Simulation summary

Within RPBE against the same structure relaxed again, rock-salt HfN (Fm-3m) (compare: structure) is found to have an energy in RPBE above the lower structure in its try's report of 24 meV per atom.